With RPBE, we obtain for a single Ni adatom at a close-packed step of Ag(100) (remark: the adatom is metastable, as it's lower once it enters or rearranges the surface; functionals disagree on its spin) an energy at the step's foot relative to the terrace of -0.263 eV. With LC-ωPBE-D3(BJ)/SMD//B3LYP-D4, we obtain for the aqueous oxidation of the Ge-Ge bond of Ge(OH)F2-GeH3 (a cluster model of germanium) by HO2⁻ (3 further explicit waters, etchant at 1 mol/L, multistep oxidation) (remark: this method missed its lab check) a Gibbs energy of the reactant complex relative to the separated reactants (25 °C) of -9.5 kJ/mol, a Gibbs energy of the first transition state relative to the separated reactants (Ge-O forms and Ge-Ge breaks, 25 °C) of 26.6 kJ/mol, a Gibbs energy of the intermediate relative to the separated reactants (with the bond broken and nothing in its place, 25 °C) of -9.5 kJ/mol, a Gibbs energy of the second transition state relative to the separated reactants (Ge-O forms and O-O breaks, 25 °C) of 91.8 kJ/mol and a Gibbs energy of the product complex relative to the separated reactants (25 °C) of -421.4 kJ/mol. Calculations on a Li-for-Ga substitution paired with a Hf-for-Ga substitution in beta-Ga2O3 in #12 (charge +1, spin 1, on the Ga site with 4 O at a mean 1.84 Å and the Ga site with 6 O at a mean 2.00 Å, about C1 symmetry, nucleus: Hf with 6 O at 2.02 to 2.15 Å, part of the defect, 4.85 Å from the atom with the most spin) with HSE06 (remark: the isotropic part lacks core polarization) yield a principal ¹⁷⁷Hf hyperfine value (smallest in size) of 0.00 MHz, a principal ¹⁷⁷Hf hyperfine value (middle in size) of -0.05 MHz and a principal ¹⁷⁷Hf hyperfine value (largest in size) of -0.06 MHz. Calculations on one impact of a neutral 25 eV Ar atom on initially bare TiN(100), after adding 8.4 Cl per nm² (incident along the normal, on a line that passes 1.36 Å from Cl 2.2 Å above the top and 1.01 Å from N 0.3 Å below the top, slab at 0 K, depths below the host's highest atom, negative above it) with r2SCAN molecular dynamics (remark: one trajectory, not a mean) yield a distance from the projectile to its nearest atom (at 1.2 fs) of 3.67 Å, a distance from the projectile to its nearest atom (at 7.1 fs) of 3.07 Å, a distance from the projectile to its nearest atom (at 13 fs) of 2.51 Å, a distance from the projectile to its nearest atom (at 19.2 fs) of 2.05 Å, a distance from the projectile to its nearest atom (at 25.9 fs) of 1.88 Å and a distance from the projectile to its nearest atom (at 33.3 fs) of 2.20 Å. Calculations on a Re-for-Mo substitution in Mo1 Si2 in #139 (chemical-potential range limited by precipitation of the pure elements or by vacancies forming spontaneously, without other compounds as competing phases) with PBEsol on r2SCAN geometries (remark: not checked against measurements; may not be converged with the cell's size) yield a solution energy (Mo-rich, Re from bulk Re) of 0.36 eV and a solution energy (Si-rich, Re from bulk Re) of -1.45 eV. With r2SCAN with semicore states, we obtain for an O atom (bonded to 1 In, 1 Ga and 1 Zn at 1.84 to 2.15 Å) in a-InGaZnO (In:Ga:Zn = 1:3:2) (melt-quench model no. 6, without defects) (remark: such values missed their lab check; a learned potential made the glass) a quadrupole coupling C_Q of ¹⁷O of 3.95 MHz. With HSE06-D3(BJ)//r2SCAN+rVV10, we obtain for the reaction H2Se(g) → SeH* + H* (dissociative adsorption; SeH goes to the Ga atom and H to the P atom) at two bonded surface atoms (bare Ga and bare P) on GaP(110) (clean surface) (cell area 1.25 nm²) (remark: its k-points omit Γ, so the gap may be too wide) a calculated gap of the thin slab with its surface states (before the step) of 2.34 eV, a highest occupied level of the slab (before the step, relative to vacuum) of -6.03 eV, a lowest unoccupied level of the slab (before the step, relative to vacuum) of -3.69 eV, a calculated gap of the thin slab with its surface states (at the transition state) of 2.40 eV and a calculated gap of the thin slab with its surface states (with the products adsorbed) of 2.26 eV. With HSE06, we obtain for interstitial Ag in Al4Sb3As in P-43m (an ordered alloy) (remark: a lower state may be missing; this method missed its lab check) a highest stable charge of 1 e and a lowest stable charge of 0.00 e.